When the H_{i}-V_{Te} associate in zinc-blende CdTe (charge +1, atom: Cd with 3 Te at 2.76 Å, 3.5 Å from the defect) is calculated with r2SCAN ΔSCF (remark: such values missed their lab check, which had only other elements), the Cd 3d core-level binding energy shift from the defect-free crystal is 0.73 eV, the initial-state contribution to the Cd 3d core-level shift relative to the perfect crystal is 0.65 eV and the final-state contribution to the Cd 3d core-level shift relative to the perfect crystal is 0.08 eV.

We ran HSE06 on r2SCAN geometries on a Zn atom (bonded to 4 O at 1.95 to 2.09 Å) in amorphous Ga-Zn oxide (Ga:Zn = 1:5) (defect-free, quenched sample 4) (remark: such values missed their lab check; a learned potential made the glass; the sign means little, as η is near 1) and found that its zinc-67 quadrupolar coupling C_Q is 8.3 MHz.

When WSe2 multilayer (6 layers, AbA/BcB/AbA/BcB/CaC/BcB stacking, bottom to top) (atomic planes listed from the bottom, A/B/C for anions and a/b/c for cations) is calculated with rev-vdW-DF2 (remark: not checked against measurements), the absolute VBM position (referenced to the vacuum above) is -5.072 eV and the vacuum-aligned CBM (top-side vacuum reference) is -4.049 eV.

When Al diffusing interstitially in Ni1 Si2 (space group Fm-3m, cubic) is calculated with DFT-r2SCAN, the Bader charge of Al in the lowest-energy configuration is 2.19 e, the μ(Al) in the lowest-energy state is 0 Bohr magnetons, the relaxation volume in the lowest-energy state is 19.0 Å³, the d_min(Al-Ni) in the lowest-energy configuration is 2.37 Å and the d_min(Al-Si) in the lowest-energy configuration is 2.57 Å.